DFT results

## H interstitial near the amorphous Al$_2$O$_3$/amorphous InGaZn$_4$O$_7$ interface, d = 0.8 Å from interface 1 into a-Al$_2$O$_3$, bonding: 1 O (q = +1), 1 Ga (q = -1)
HSE06 results
remark: one site in one model; one charge is only metastable; includes a wider rearrangement of the stack; this method missed its lab check
thermodynamic transition level ε(+1/-1) relative to the valence band maximum of amorphous InGaZn$_4$O$_7$: 3.03 eV
trap level (+1/-1) below E$_C$ of a-InGaZn$_4$O$_7$: -0.56 eV
thermodynamic transition level ε(+1/-1) relative to the valence band maximum of amorphous Al$_2$O$_3$: 2.93 eV
trap level (+1/-1) below E$_C$ of a-Al$_2$O$_3$: 2.51 eV

## interstitial H near the interface of amorphous HfO2 on amorphous InGaZn4O7, 5.8 Å into the amorphous InGaZn4O7 from interface 1, bonded to 1 O at charge +1, bonded to 1 In at charge -1
HISS results
remark: one site in one model; one charge is only metastable; the glass itself may hold the carrier; the same calculation in HSE06 missed its lab check
thermodynamic transition level ε(+1/-1) relative to the valence band maximum of amorphous InGaZn$_4$O$_7$: 3.75 eV